DFT results

formula  case  theory  remark  result
bare Ru(10-10)  reaction Hf(NMe2)4 → C8H23HfN4* + H* (by C-H scission; Hf(NMe2)4 = tetrakis(dimethylamido)hafnium) at a full inhibitor layer of aniline (bound by aniline → C6H6N* + ½ H2; 3.3 per nm²), 0.92 nm² cell  r2SCAN+rVV10  not checked against measurements; an unconfirmed saddle; r2SCAN+rVV10's magnetism here may be an artefact; the inhibitors move aside, over an unknown barrier  transition-state energy (relative to the separated reactants) 0.83 eV; shift of the transition-state energy by the inhibitor (inhibited less uninhibited surface, each at its best site) 5.17 eV
wurtzite ZnO(0001) surface hydroxylated with 5.6 OH/nm² at bridging sites  MoO2Cl2 adsorbed on a full inhibitor layer of butanethiol (bound by BuSH + OH* → C4H9S* + H2O; 5.5 per nm²), less one molecule per cell,, 1.44 nm² surface unit cell  transition-state theory on optB88-vdW//r2SCAN+rVV10  not checked against measurements; it binds more strongly between the inhibitors; rates may be too high at low temperature; the polar slab has an unscreened field; with estimated vibrations  log10 of the rate constant of molecular desorption in s⁻¹ (250 °C) 13.0